Task: estimate the HSE06 result for Co₃PaO₆ [No. 2].
Answer: highest Co on-site moment magnitude within atom-centered spheres 2.62 μB

Q: What does HSE06 give for BaUCl₆ [No. 148]?
A: The highest U on-site moment magnitude within atom-centered spheres is 1.88 μB.